r2SCAN+rVV10 shifted to the HSE06 gap predicts that OsTl$_4$O$_5$ (space group I4) has a calculated absorption threshold measured from the band-gap energy of 0.07 eV, an energy at which direct absorption first reaches 10 per micrometre of 1.46 eV, a direct optical absorption coefficient α at λ = 589 nm of 13 per μm and a limiting efficiency of a 0.5-micrometre-thick solar cell based on the direct absorption spectrum of 30.9 %. r2SCAN+rVV10 shifted to the HSE06 gap predicts that Sn$_2$UK$_3$S$_6$ (space group C2/m) has a calculated absorption threshold measured from the band-gap energy of 0.24 eV, an energy at which direct absorption first reaches 10 per micrometre of 2.34 eV, a direct optical absorption coefficient α at λ = 589 nm of 5.4 per μm and a limiting efficiency of a 0.5-micrometre-thick solar cell based on the direct absorption spectrum of 21.5 %. r2SCAN+rVV10 shifted to the HSE06 gap gives MgSn2Se4 (space group C2/m) a calculated absorption threshold measured from the band-gap energy of 0.37 eV, an energy at which direct absorption first reaches 10 per micrometre of 1.42 eV, a direct optical absorption coefficient α at λ = 589 nm of 42 per μm and a limiting efficiency of a 0.5-micrometre-thick solar cell based on the direct absorption spectrum of 17.7 %. r2SCAN+rVV10 shifted to the HSE06 gap gives TcH$_6$F$_{12}$ (space group R$\bar{3}$) a calculated absorption threshold measured from the band-gap energy of 0.02 eV, an energy at which direct absorption first reaches 10 per micrometre of 4.81 eV, a direct optical absorption coefficient α at λ = 589 nm of 2.9 per μm and a limiting efficiency of a 0.5-micrometre-thick solar cell based on the direct absorption spectrum of 2.6 %. r2SCAN+U shifted to the HSE06 gap predicts that Sr3Cr2HfO9 (space group C2) has a calculated absorption threshold measured from the band-gap energy of 0.23 eV, an energy at which direct absorption first reaches 10 per micrometre of 2.70 eV, a direct optical absorption coefficient α at λ = 589 nm of 0.00 per μm and a limiting efficiency of a 0.5-micrometre-thick solar cell based on the direct absorption spectrum of 9.8 %. r2SCAN shifted to the HSE06 gap predicts that Bi$_2$AlLi$_3$ (space group Ibam) has a calculated absorption threshold measured from the band-gap energy of 1.09 eV, an energy at which direct absorption first reaches 10 per micrometre of 1.72 eV, a direct optical absorption coefficient α at λ = 589 nm of 23 per μm and a limiting efficiency of a 0.5-micrometre-thick solar cell based on the direct absorption spectrum of 0.3 %. r2SCAN+rVV10 shifted to the HSE06 gap predicts that C$_{15}$H$_9$ClO$_2$ (space group P$\bar{1}$) has a calculated absorption threshold measured from the band-gap energy of 0.05 eV, an energy at which direct absorption first reaches 10 per micrometre of 3.25 eV, a direct optical absorption coefficient α at λ = 589 nm of 0.00 per μm and a limiting efficiency of a 0.5-micrometre-thick solar cell based on the direct absorption spectrum of 2.5 %. r2SCAN+rVV10 shifted to the HSE06 gap gives I₂SnTb₂ (space group R3̄m, #166) (remark: 4f levels left out) a calculated absorption threshold measured from the band-gap energy of 0.53 eV, an energy at which direct absorption first reaches 10 per micrometre of 0.77 eV, a direct optical absorption coefficient α at λ = 589 nm of 20 per μm and a limiting efficiency of a 0.5-micrometre-thick solar cell based on the direct absorption spectrum of 1.5 %. r2SCAN shifted to the HSE06 gap predicts that NpAg$_2$CaS$_4$ (space group I$\bar{4}$m2) has a calculated absorption threshold measured from the band-gap energy of 0.01 eV, an energy at which direct absorption first reaches 10 per micrometre of 0.98 eV, a direct optical absorption coefficient α at λ = 589 nm of 12 per μm and a limiting efficiency of a 0.5-micrometre-thick solar cell based on the direct absorption spectrum of 19.1 %. r2SCAN+rVV10 shifted to the HSE06 gap predicts that CeRbTeCl$_2$ (space group Cmcm) has a calculated absorption threshold measured from the band-gap energy of 1.15 eV, an energy at which direct absorption first reaches 10 per micrometre of 3.78 eV, a direct optical absorption coefficient α at λ = 589 nm of 0.056 per μm and a limiting efficiency of a 0.5-micrometre-thick solar cell based on the direct absorption spectrum of 3.7 %. r2SCAN+U shifted to the HSE06 gap gives CaLaMnTiO6 (space group Pc) a calculated absorption threshold measured from the band-gap energy of 0.56 eV, an energy at which direct absorption first reaches 10 per micrometre of 3.99 eV, a direct optical absorption coefficient α at λ = 589 nm of 0.00 per μm and a limiting efficiency of a 0.5-micrometre-thick solar cell based on the direct absorption spectrum of 10.1 %. r2SCAN+rVV10 shifted to the HSE06 gap predicts that AmFrBr$_6$ (space group R$\bar{3}$m) has a calculated absorption threshold measured from the band-gap energy of 0.26 eV, an energy at which direct absorption first reaches 10 per micrometre of 1.31 eV, a direct optical absorption coefficient α at λ = 589 nm of 23 per μm and a limiting efficiency of a 0.5-micrometre-thick solar cell based on the direct absorption spectrum of 17.9 %. r2SCAN+rVV10 shifted to the HSE06 gap predicts that VNiK$_2$S$_4$ (space group Fddd) has a calculated absorption threshold measured from the band-gap energy of 0.15 eV, an energy at which direct absorption first reaches 10 per micrometre of 2.03 eV and a limiting efficiency of a 0.5-micrometre-thick solar cell based on the direct absorption spectrum of 19.6 %. r2SCAN shifted to the HSE06 gap+SOC gives Ac$_2$TeSF$_2$ (space group P$\bar{3}$m1) a calculated absorption threshold measured from the band-gap energy of 0.28 eV, an energy at which direct absorption first reaches 10 per micrometre of 3.56 eV, a direct optical absorption coefficient α at λ = 589 nm of 0.36 per μm and a limiting efficiency of a 0.5-micrometre-thick solar cell based on the direct absorption spectrum of 15.2 %. r2SCAN+rVV10 shifted to the HSE06 gap gives RhCuRbCl$_6$ (space group C2) a calculated absorption threshold measured from the band-gap energy of 0.07 eV, an energy at which direct absorption first reaches 10 per micrometre of 2.90 eV, a direct optical absorption coefficient α at λ = 589 nm of 0.00 per μm and a limiting efficiency of a 0.5-micrometre-thick solar cell based on the direct absorption spectrum of 10.7 %. r2SCAN shifted to the HSE06 gap predicts that Cd$_2$GeP$_4$ (space group Pnma) has a calculated absorption threshold measured from the band-gap energy of 0.38 eV, an energy at which direct absorption first reaches 10 per micrometre of 2.34 eV, a direct optical absorption coefficient α at λ = 589 nm of 7.3 per μm and a limiting efficiency of a 0.5-micrometre-thick solar cell based on the direct absorption spectrum of 21.2 %. r2SCAN+rVV10 shifted to the HSE06 gap gives CeRbTeS (space group R3m) a calculated absorption threshold measured from the band-gap energy of 0.12 eV, an energy at which direct absorption first reaches 10 per micrometre of 3.90 eV, a direct optical absorption coefficient α at λ = 589 nm of 0.00 per μm and a limiting efficiency of a 0.5-micrometre-thick solar cell based on the direct absorption spectrum of 8.2 %. r2SCAN shifted to the HSE06 gap gives Li4Tm3YSe8 (space group R-3m) (remark: 4f levels left out) a calculated absorption threshold measured from the band-gap energy of 1.17 eV, an energy at which direct absorption first reaches 10 per micrometre of 3.67 eV, a direct optical absorption coefficient α at λ = 589 nm of 0.00 per μm and a limiting efficiency of a 0.5-micrometre-thick solar cell based on the direct absorption spectrum of 0.8 %. r2SCAN+rVV10 shifted to the HSE06 gap predicts that Re$_2$Rb$_3$OBr$_{10}$ (space group I4/mmm) has a calculated absorption threshold measured from the band-gap energy of 0.06 eV and an energy at which direct absorption first reaches 10 per micrometre of 1.37 eV. r2SCAN+rVV10 shifted to the HSE06 gap gives CuGd$_2$KSe$_4$ (space group Cmcm) a calculated absorption threshold measured from the band-gap energy of 0.43 eV, an energy at which direct absorption first reaches 10 per micrometre of 2.98 eV, a direct optical absorption coefficient α at λ = 589 nm of 1.1 per μm and a limiting efficiency of a 0.5-micrometre-thick solar cell based on the direct absorption spectrum of 14.0 %. r2SCAN+rVV10 shifted to the HSE06 gap predicts that NpHgPbBr$_6$ (space group P$\bar{3}$1c) has a calculated absorption threshold measured from the band-gap energy of 0.06 eV, an energy at which direct absorption first reaches 10 per micrometre of 1.32 eV, a direct optical absorption coefficient α at λ = 589 nm of 0.20 per μm and a limiting efficiency of a 0.5-micrometre-thick solar cell based on the direct absorption spectrum of 19.5 %. r2SCAN+rVV10 shifted to the HSE06 gap gives Ba4SiSb4 (space group P42/nmc) a calculated absorption threshold measured from the band-gap energy of 0.52 eV, an energy at which direct absorption first reaches 10 per micrometre of 1.50 eV, a direct optical absorption coefficient α at λ = 589 nm of 21 per μm and a limiting efficiency of a 0.5-micrometre-thick solar cell based on the direct absorption spectrum of 10.9 %. r2SCAN shifted to the HSE06 gap predicts that VSr$_3$N$_3$ (space group Cmcm) has a calculated absorption threshold measured from the band-gap energy of 0.41 eV, an energy at which direct absorption first reaches 10 per micrometre of 2.33 eV, a direct optical absorption coefficient α at λ = 589 nm of 0.00 per μm and a limiting efficiency of a 0.5-micrometre-thick solar cell based on the direct absorption spectrum of 13.8 %. r2SCAN+rVV10 shifted to the HSE06 gap predicts that Tl2CaNpS4 (space group P2/m) has a calculated absorption threshold measured from the band-gap energy of 0.74 eV, an energy at which direct absorption first reaches 10 per micrometre of 3.08 eV, a direct optical absorption coefficient α at λ = 589 nm of 0.27 per μm and a limiting efficiency of a 0.5-micrometre-thick solar cell based on the direct absorption spectrum of 11.6 %. r2SCAN+U shifted to the HSE06 gap predicts that Mo$_2$MgCuBa$_2$F$_{14}$ (space group C2/c) has a calculated absorption threshold measured from the band-gap energy of 0.01 eV, an energy at which direct absorption first reaches 10 per micrometre of 2.47 eV, a direct optical absorption coefficient α at λ = 589 nm of 0.00 per μm and a limiting efficiency of a 0.5-micrometre-thick solar cell based on the direct absorption spectrum of 8.2 %. r2SCAN+rVV10 shifted to the HSE06 gap predicts that GaLiCs$_2$P$_2$ (space group Ibam) has a calculated absorption threshold measured from the band-gap energy of 0.30 eV, an energy at which direct absorption first reaches 10 per micrometre of 2.95 eV, a direct optical absorption coefficient α at λ = 589 nm of 0.042 per μm and a limiting efficiency of a 0.5-micrometre-thick solar cell based on the direct absorption spectrum of 14.6 %. r2SCAN shifted to the HSE06 gap predicts that TlLiO$_2$ (space group I4$_1$/amd) has a calculated absorption threshold measured from the band-gap energy of 1.29 eV, an energy at which direct absorption first reaches 10 per micrometre of 2.83 eV, a direct optical absorption coefficient α at λ = 589 nm of 0.00 per μm and a limiting efficiency of a 0.5-micrometre-thick solar cell based on the direct absorption spectrum of 4.7 %. r2SCAN shifted to the HSE06 gap+SOC gives rhombohedral AgBiSe2 (space group R-3m) a calculated absorption threshold measured from the band-gap energy of 0.55 eV, an energy at which direct absorption first reaches 10 per micrometre of 1.33 eV, a direct optical absorption coefficient α at λ = 589 nm of 81 per μm and a limiting efficiency of a 0.5-micrometre-thick solar cell based on the direct absorption spectrum of 8.5 %. r2SCAN+rVV10 shifted to the HSE06 gap predicts that GaAgTeSe (space group I2$_1$2$_1$2$_1$) has a calculated absorption threshold measured from the band-gap energy of 0.09 eV, an energy at which direct absorption first reaches 10 per micrometre of 2.50 eV, a direct optical absorption coefficient α at λ = 589 nm of 5.3 per μm and a limiting efficiency of a 0.5-micrometre-thick solar cell based on the direct absorption spectrum of 30.2 %. r2SCAN+rVV10 shifted to the HSE06 gap gives CdDyCsTe$_3$ (space group Cmcm) (remark: 4f levels left out) a calculated absorption threshold measured from the band-gap energy of 0.15 eV, an energy at which direct absorption first reaches 10 per micrometre of 2.94 eV, a direct optical absorption coefficient α at λ = 589 nm of 0.00 per μm and a limiting efficiency of a 0.5-micrometre-thick solar cell based on the direct absorption spectrum of 13.9 %. r2SCAN+rVV10 shifted to the HSE06 gap gives TlPbSeI (space group R3m) a calculated absorption threshold measured from the band-gap energy of 0.64 eV, an energy at which direct absorption first reaches 10 per micrometre of 2.56 eV, a direct optical absorption coefficient α at λ = 589 nm of 5.0 per μm and a limiting efficiency of a 0.5-micrometre-thick solar cell based on the direct absorption spectrum of 17.7 %. r2SCAN shifted to the HSE06 gap predicts that CaSrN$_2$ (space group C2/m) has a calculated absorption threshold measured from the band-gap energy of 0.13 eV, an energy at which direct absorption first reaches 10 per micrometre of 1.51 eV, a direct optical absorption coefficient α at λ = 589 nm of 19 per μm and a limiting efficiency of a 0.5-micrometre-thick solar cell based on the direct absorption spectrum of 29.3 %.